## RhSi (space group Pnma), free-standing 1.06 nm diameter [010] nanowire, 20 atoms per repeat, as Rh10Si10, 300 K, current along the wire
DFT (r2SCAN) results
remark: not checked against measurements; magnetic here, unlike the bulk, perhaps spuriously; functionals differ widely on its moments; another spin state competes; another spin state is nearly tied, and may conduct very differently
G↑/(G↑ + G↓) in the ballistic limit (↑ = majority spin): 54 %